Computed values

Q: What does DFT (PBEsol) give for AgCuGa2Se4 (I-4, no. 82) (-2.25% [110] uniaxial strain)?
A: The calculated bandgap is 0.16 eV.